Computed values

Task: estimate the PBEsol result for KNbO3 (Amm2) (remark: doubtful).
Answer: hole mass (harmonic mean over directions) 1.590 m_e

Task: estimate the r2SCAN+D3(BJ) result for rhombohedral CaMgP$_{2}$Te$_{6}$ (R3) (remark: doubtful).
Answer: hole mass (harmonic mean over directions) 0.843 m_e

Q: What does LDA give for triclinic GaPTe$_{2}$Se$_{2}$ (P1) (remark: doubtful: it relaxed to a cell whose proportions differ from the given one's by over 8%)?
A: The hole mass (harmonic mean over directions) is 0.238 m_e.

Q: What does LDA give for a two-dimensional crystal of trigonal Mg$_{2}$Al$_{2}$Se$_{3}$Te$_{2}$ (P-3m1) (2 layers)?
A: The hole mass (harmonic mean over directions) is 0.599 m_e.

Task: estimate the LDA result for Cd8SeTe7 (Pmm2).
Answer: hole mass (harmonic mean over directions) 0.103 m_e

Q: What does PBEsol give for triclinic NaLiMnI$_{3}$Br (P1)?
A: The hole mass (harmonic mean over directions) is 1.406 m_e, the shear modulus (Hill average) is 1.77 GPa, the Young's modulus (Hill average) is 4.86 GPa, the highest zone-centre vibration of the computed cell is 303.5 cm⁻¹, the largest spin moment on one atom is 4.292 μB and the energy of mixing from NaLiMnI4 and NaLiMnBr4 in the I-4 structure is 0.439 meV/atom.

Task: estimate the SOGGA result for monoclinic FrAgSnCl$_{4}$F$_{2}$ (C2).
Answer: hole mass (harmonic mean over directions) 3.069 m_e

Q: What does r²SCAN give for tetragonal Cs$_{3}$InBr$_{4}$ (I4/mmm)?
A: The hole mass (harmonic mean over directions) is 0.700 m_e, the shear modulus (Hill average) is 5.27 GPa, the Young's modulus (Hill average) is 14.00 GPa, the elastic constant C11 is 31.45 GPa, the elastic constant C12 is 4.06 GPa and the elastic constant C13 is 4.63 GPa.

Q: What does r²SCAN give for monoclinic Ag$_{4}$SiSe$_{4}$ (Cm)?
A: The hole mass (harmonic mean over directions) is 1.495 m_e.

Q: What does r²SCAN give for triclinic Ag$_{3}$AuAl$_{4}$S$_{2}$Te$_{6}$ (P1)?
A: The hole mass (harmonic mean over directions) is 0.301 m_e.

Q: What does r²SCAN give for monoclinic Cd$_{2}$Zn$_{8}$Se$_{3}$S$_{5}$Te$_{2}$ (C2)?
A: The hole mass (harmonic mean over directions) is 0.513 m_e and the energy of mixing from CdZn4Se4Te and CdZn4S4Te in the Imm2 structure is 6.635 meV/atom.

Q: What does r²SCAN give for monoclinic MgGaAlSe$_{2}$S$_{2}$ (C2)?
A: The hole mass (harmonic mean over directions) is 1.159 m_e, the shear modulus (Hill average) is 23.34 GPa, the Young's modulus (Hill average) is 59.16 GPa, the Poisson's ratio (Hill average) is 0.268, the longitudinal speed of sound in a polycrystal is 4.632 km/s and the transverse speed of sound in a polycrystal is 2.610 km/s.

Task: estimate the mBEEF result for Na2HfI6 (R-3).
Answer: hole mass (harmonic mean over directions) 0.835 m_e

Task: estimate the PBEsol result for monoclinic Na$_{4}$GaI$_{5}$ (C2/m).
Answer: hole mass (harmonic mean over directions) 0.998 m_e, shear modulus (Hill average) 8.96 GPa, Young's modulus (Hill average) 23.01 GPa, Poisson's ratio (Hill average) 0.285 and longitudinal speed of sound in a polycrystal 2.729 km/s

Task: estimate the HISS+SOC result for monoclinic Bi$_{3}$GaO$_{6}$ (P2$_{1}$/c) (remark: doubtful).
Answer: hole mass (harmonic mean over directions) 2.209 m_e

Q: What does HLE17 give for trigonal Ca$_{3}$Mg$_{6}$SbP$_{2}$As$_{3}$ (P31m)?
A: The hole mass (harmonic mean over directions) is 0.363 m_e.